formula; space group; method; strongest infrared line [cm-1]; strongest infrared line's intensity [km/mol]; total infrared intensity [km/mol]; highest polar longitudinal frequency [cm-1]
rhombohedral AgBiSe2; -; DFT (r2SCAN); 62; 841; 1722; 160
triclinic V6O7F5; P1; r²SCAN+U and HSE06; 548; 1034; 17981; 785
orthorhombic TlFeI3; Pnma; r²SCAN+U+rVV10 and PBEsol+U; 116; 143; 546; 190
Sn2P2S6; Pc; DFT (r2SCAN); 591; 538; 3928; 612
monoclinic GaAl3N4; Cm; DFT (r2SCAN); 606; 2137; 8121; 883
orthorhombic LaHfO2N; I2_12_12_1; DFT (r2SCAN); 258; 2081; 7556; 859
monoclinic CuNb3O8; P2_1/c; DFT (r2SCAN); 541; 2442; 21820; 849
orthorhombic LiSiB6; Cmce; DFT (r2SCAN); 429; 246; 1307; 955
orthorhombic CaNb3O6; Immm; PBEsol+U; 476; 2680; 15004; 690
beta-Li2SO4; P2_1/c; DFT (r2SCAN); 1101; 697; 3622; 1227
orthorhombic BaGaON; Pca2_1; DFT (r2SCAN); 608; 597; 3246; 747
tetragonal Na2SnF6; P4_2/mnm; DFT (r2SCAN); 538; 495; 1493; 605